Calculated properties

Within DFT-PBE, tetragonal Ga$_{4}$PAs$_{3}$ (I-42m) (-1.5% equibiaxial strain in (001)) is found to have a hole mass (harmonic mean over directions) of 0.091 m_e, an energy relative to the unstrained cell of 3.959 meV/atom and a mean in-plane stress, positive in tension of -1.784 GPa.